1. tetragonal CdNaAs [P4/nmm]: derived from the RPA on a second structure type (on r2SCAN's orbitals) abs(ΔE<sub>RPA</sub>) relative to the half-Heusler phase 33 meV/atom
2. gamma-Ca<sub>2</sub>SiO<sub>4</sub>: diffusion Monte Carlo on cohesion (with LDA's fixed nodes, against r2SCAN+rVV10) diffusion Monte Carlo correction to the cohesive energy -0.16 eV atom⁻¹
3. Mg14AlBi [P-6m2], (10-11) surface: r2SCAN meta-GGA γ<sub>surf</sub> 0.64 J m⁻²
4. Au2ZrAl [Pmmn]: r2SCAN meta-GGA ρ<sub>calc</sub> 11.78 g/cm3, energy above the lowest-energy combination of other phases 40 meV/atom, E<sub>coh</sub> per atom 4.61 eV atom⁻¹, density of states at the Fermi level 0.28 per eV per atom